DFT results

| Formula | Space group | Method | Result |
|---|---|---|---|
| Zn5Ni2Ca | #71 | DFT-r2SCAN | resistivity times mean free path along worst axis 12.6 ×10⁻¹⁶ Ω m² |
| PtMgGd | #189 | DFT-r2SCAN | resistivity times mean free path along worst axis 30.4 ×10⁻¹⁶ Ω m²; spin polarisation of current 22 % |
| Au2Sc7S2 | #44 | DFT-r2SCAN | resistivity times mean free path along worst axis 100 ×10⁻¹⁶ Ω m²; spin polarisation of current 9 % |
| YCu4ZnGa2 | R-3m | DFT-r2SCAN | resistivity times mean free path along worst axis 14.4 ×10⁻¹⁶ Ω m² |